Computed values

- (11-20) Fe2SeTe surface (P-6m2, No. 187), 7.8 Å film: PW91 (remark: doubtful: it includes the strain energy of another functional's geometry) surface energy 0.33 J/m^2
- WMoN2 (Pnnm), (100) surface, 4.9 Å film: DFT-PBE surface energy 1.63 J/m^2
- (10-11) corundum-type In2S3 surface, 11.0 Å film: PW91 (remark: doubtful: it includes the strain energy of another functional's geometry) surface energy 0.30 J/m^2
- (010) NaNO2 surface (Imm2, No. 44), 10.8 Å film: PET-MAD-S 1.6 (machine-learned potential) surface energy 0.42 J/m^2
- (110) Si3C2Ge surface (C2221, No. 20), 4.5 Å film: DFT-PBEsol surface energy 1.31 J/m^2
- rock-salt InN (Fm-3m), (001) surface, 18.6 Å film: DFT-r2SCAN surface energy 0.99 J/m^2
- (11-20) Pb2SSe surface (R-3m, No. 166), 8.6 Å film: DFT-PBE surface energy 0.23 J/m^2
- (11-20) ScAlN2 surface (P3m1, No. 156), 8.3 Å film: PET-OMAD-S (machine-learned potential) surface energy 1.52 J/m^2
- (11-20) InAlSb2 surface (P3m1, No. 156), 9.1 Å film: DFT-PBE surface energy 0.36 J/m^2
- GeSb2Te4 (R-3m), (10-11) surface, 7.3 Å film: DFT-PBEsol surface energy 0.35 J/m^2
- (110) TiPtSi surface (F-43m, No. 216), 6.3 Å film: rev-vdW-DF2 (remark: doubtful: it includes the strain energy of another functional's geometry) surface energy 2.34 J/m^2
- (100) SbGa2P2As surface (Imm2, No. 44), 7.8 Å film: DFT-PBE surface energy 0.53 J/m^2